Computed values

monoclinic Pb₆S₅Se (#12)
functional: hybrid DFT (HSE06)
formation enthalpy: -0.57 eV/atom

orthorhombic CoLi₃O₄ (#65)
functional: hybrid DFT (HSE06)
remark: not the ground state
formation enthalpy: -1.44 eV/atom

trigonal AsIn₃P₂ (#164)
functional: DFT (r2SCAN)
formation enthalpy: -0.12 eV/atom

Sr2MgCu (P4mm)
functional: PET-OMAD-S (machine-learned potential)
formation enthalpy: 0.07 eV/atom

orthorhombic Ag₂BaInSn (#44)
functional: DFT (r2SCAN)
formation enthalpy: -0.37 eV/atom

trigonal Ag₂Ca₃P₄Zn₂ (#164)
functional: r2SCAN+SOC
formation enthalpy: -0.82 eV/atom

tetragonal GeLuS (#129)
functional: optB88-vdW
formation enthalpy: -1.41 eV/atom

cubic HfZn₃ (#221)
functional: r2SCAN-L
remark: doubtful: it includes the strain energy of another functional's geometry
formation enthalpy: -0.19 eV/atom

tetragonal Ag₄LaMg₂ (#139)
functional: DFT (LDA)
formation enthalpy: -0.30 eV/atom

rhombohedral Cd₄Mg₃Se₂Te₅ (#160)
functional: AM05
remark: doubtful: it includes the strain energy of another functional's geometry
formation enthalpy: -0.64 eV/atom

monoclinic Gd₄O₄SSe (#12)
functional: mBEEF
formation enthalpy: -3.32 eV/atom

tetragonal FH₂Na₂Rb (#139)
functional: rSCAN
formation enthalpy: -1.05 eV/atom